DFT results

| Compound | Symmetry | Case | Method | Result |
|---|---|---|---|---|
| rhombohedral double perovskite Ba2BiO6Ta | - | compare: mixture | RPBE against the same mixture | RPBE formation energy with respect to the mixture of competing phases 20 meV/atom |
| C4CuRb3 | R-3m, No. 166 | - | DFT (r2SCAN) | electronic contribution to the dielectric constant from r2SCAN 2.81 |
| RhTeY | Pnma, No. 62 | - | DFT (PBE) | theoretical bandgap energy 0.00 eV |
| MgN5Ti2V2 | Pm, No. 6 | - | DFT (r2SCAN) | mass per unit volume 5.36 g/cm3; formation energy with respect to competing phases 44 meV/atom; cohesive energy 5.95 eV per atom; total density of states (TDOS) at E_F 0.23 per eV per atom |